Computed values

MgO, Hg-on-Mg substitution, charge -1, spin 1/2, about Oh symmetry, nucleus: Mg with 6 O at 2.08 to 2.10 Å, 5.95 Å from the atom with the most spin, mean of 12 alike
functional: HSE06
remark: the isotropic part lacks core polarization
isotropic ²⁵Mg hyperfine coupling a: -0.83 MHz
axial ²⁵Mg hyperfine coupling b (A∥ = a + 2b): -0.02 MHz